HfPtSSe3 [P3m1], +3% biaxial strain in the (0001) plane
functional: rVV10
energy relative to the unstrained cell: 18.45 meV/atom
mean in-plane stress, positive in tension: 4.055 GPa

Cs₂SrMg₂S₄ [C2/m, no. 12], +0.8% biaxial strain parallel to (001)
functional: MACE-MPA-0+D3(BJ) (machine-learned potential)
energy relative to the unstrained cell: 0.699 meV/atom
mean in-plane stress, positive in tension: 0.473 GPa

CaMgSeS [Amm2, no. 38], [010] axis strained uniaxially by -3.6%
functional: rSCAN
energy relative to the unstrained cell: 7.041 meV/atom
uniaxial stress, positive in tension: -2.624 GPa

K₂LiScI₂Br₄ [I4/m, no. 87], -1.5% biaxial strain parallel to (110)
functional: PET-OMAD-S (machine-learned potential)
energy relative to the unstrained cell: 1.612 meV/atom
mean in-plane stress, positive in tension: -0.576 GPa

MgZn2Se3 [I-4m2], -2% biaxial strain in the (001) plane
functional: r²SCAN
energy relative to the unstrained cell: 4.436 meV/atom
mean in-plane stress, positive in tension: -1.475 GPa

Hg₄Se₃S [Amm2, no. 38], [010] axis strained uniaxially by -3%
functional: AM05
energy relative to the unstrained cell: 2.725 meV/atom
uniaxial stress, positive in tension: -1.001 GPa

InSbS₃ [Cmc2₁, no. 36], [010] axis strained uniaxially by +2.4%
functional: rVV10
energy relative to the unstrained cell: 1.556 meV/atom
uniaxial stress, positive in tension: 0.799 GPa

Cd₂Fe₃Si [R-3m, no. 166], +2.4% biaxial strain parallel to (0001)
functional: GGA-PBEsol
remark: doubtful
energy relative to the unstrained cell: 12.04 meV/atom